formula, symmetry, case, method, harmonic average of the effective mass of holes over crystal directions [m_e]
orthorhombic Hf2 O8 Si1 Zr1, Cmmm, fixed Hf2ZrTiO8 cell, DFT (r2SCAN), 2.376